intermetallic AgIn2Sn2 in Fmm2 / TPSS / volume: 24.5 Å3/atom
ordered InP0.4As0.6 in R3m / SevenNet-l3i5 (machine-learned potential) / volume: 28.4 Å3/atom